First-principles data

crystal & symmetry & case & functional & result \\
\hline
Y$_{2}$AlGaW$_{2}$O$_{12}$ & P$\bar{3}$ & - & DFT-PBEsol & C$_{33}$ 154.1 GPa; C$_{44}$ 66.35 GPa; ν (Hill average) 0.220; longitudinal wave velocity of the polycrystalline aggregate 5.348 km/s; isotropic aggregate V$_{S}$ 3.203 km/s; Debye temperature from elastic wave velocities 472.2 K \\
Li2AlGaI8 & C2 & -0.75% uniaxial strain along [001] & DFT-PBEsol & volume 39 Å3/atom \\